Simulation summary

Pt2Bi5 (space group C2/c) was studied in r²SCAN+rVV10, where its plasma frequency equals 3.56 eV, its rms Fermi velocity equals 5.38 ×10⁵ m/s, its resistivity times mean free path equals 22.5 ×10⁻¹⁶ Ω m², its lowest plasma frequency equals 3.39 eV, its highest plasma frequency equals 3.88 eV and its resistivity times mean free path along best axis equals 19.7 ×10⁻¹⁶ Ω m². Fe3ScC (space group Pm-3m, no. 221) was studied in r2SCAN, where its states at the Fermi level per eV per atom of its element (Sc 3d) equals 0.44, its states at the Fermi level per eV per atom of its element (Fe 3d) equals 0.81 and its states at the Fermi level per eV per atom of its element (C 2p) equals 0.091. C12H18N2O2 (space group C2/c) was studied in r²SCAN+rVV10, where its electrons per atom (filled shells, N 2p) equals 3.1 and its band centre from the valence band top (filled shells, N 2p) equals -4.56 eV. Within r2SCAN, RuScGe (space group P-62m, no. 189) is found to have an absorption of a small sphere in water (400 to 700 nm) of 11 μm²/μm³ and an absorption of a small sphere in water (700 to 1350 nm) of 3.2 μm²/μm³. Within r2SCAN, GaCuZrGe (space group P4/nmm, no. 129) is found to have a reflectance (450 nm) of 48 %, a reflectance (550 nm) of 44 %, a reflectance (633 nm) of 47 % and a reflectance (650 nm) of 48 %. Pd2Zr6O (space group P2_1/c, no. 14) was studied in r2SCAN, where its volume equals 19.3 Å³/atom. Within r2SCAN, Zn8PtCa3 (space group R-3m, no. 166) is found to have a states at the Fermi level of 0.41 per eV per atom. C6H22N4O16P4Zn4 (space group P-1, no. 2) was studied in r²SCAN+rVV10, where its mean Bader basin volume (N) equals 11.4 Å³, its mean Bader basin volume (H) equals 3.9 Å³, its mean Bader basin volume (Zn) equals 10.5 Å³, its mean Bader basin volume (C) equals 7.7 Å³, its mean Bader basin volume (P) equals 2.8 Å³ and its mean Bader basin volume (O) equals 15.5 Å³.